Calculations on In2AlGaP2Sb2 in Cm (-1.6% biaxial strain in the (010) plane) with PBEsol yield an E_strain of 5.192 meV atom⁻¹ and an average in-plane normal stress (+ tensile, − compressive) of -1.953 GPa.

With r2SCAN, we obtain for rhombohedral Ga2O3 (gallium sesquioxide) in R3m (-1% (0001) biaxial strain) an E_strain of 3.660 meV atom⁻¹ and an average in-plane normal stress (+ tensile, − compressive) of -5.343 GPa.

With EAM (force field), we obtain for tetragonal Co2CuTi3 in P4/mmm (+1.5% (001) biaxial strain) an E_strain of 0.543 meV atom⁻¹ and an average in-plane normal stress (+ tensile, − compressive) of 0.447 GPa.

With r2SCAN, we obtain for trigonal AlAs3Ga3P in P3m1 (+2% (0001) biaxial strain) an E_strain of 9.735 meV atom⁻¹ and an average in-plane normal stress (+ tensile, − compressive) of 3.394 GPa.